Simulation summary

* silanol-terminated SiO₂(101) in the α-cristobalite structure, α_OH = 4.9 OH/nm² (single silanols only), reaction O-TaCl4* + ZnEt2 → O-TaEtCl3* + ZnEtCl (ligand swap with a co-reactant; following O-H* + TaCl5 → O-TaCl4* + HCl; the grafted Ta is bonded to one O and one OH of the surface), 1.63 nm² cell: r2SCAN+rVV10 (remark: not checked against measurements; no saddle was found; the barrier from the intact adsorbed state is unknown) activation energy from the start of the reaction path 0.00 eV, overall energy barrier including desorption (largest rise from any state to a later one) 0.90 eV
* otherwise H-passivated Si(001)-2×1 surface, reaction SiH3CH3(g) → SiH2CH3* + H* (dissociative adsorption) at the two atoms of one dimer (bare Si and bare Si), 2.36 nm² cell: rev-vdW-DF2//r2SCAN+rVV10 (remark: r2SCAN+rVV10 missed its lab check on barriers) transition-state energy relative to the adsorbed state 0.29 eV, saddle-point energy relative to the separated reactants -0.15 eV, E_a,rev 2.06 eV